Computed values

GaN [No. 186], wurtzite structure, in biaxial tension in (11-20), equal strains in the plane, free along its normal by r2SCAN meta-GGA (remark: not checked against measurements; in r2SCAN an instability sets in before the peak) -> theoretical biaxial strength at the first true-stress peak 34.7 GPa, engineering strain at the ideal biaxial strength 16 %, ideal strength normalized by the biaxial modulus 0.087